[r2SCAN+rVV10] C8H8OS2 (P21, no. 4): mh* along b = 1.4 m₀, hole mass along the a-axis = 1.9 m₀
[r²SCAN] Co3Ni (Pmmn, no. 59): relative change in magnetic moment per unit volumetric strain, (dM/M)/(dV/V) = 0.56, bulk modulus = 225 GPa